Computed values

RaCN2 in I4/mcm / DFT-r2SCAN / bulk modulus B: 58 GPa
MnPdSb6 in C2/m / r2SCAN+rVV10 / bulk modulus B: 54 GPa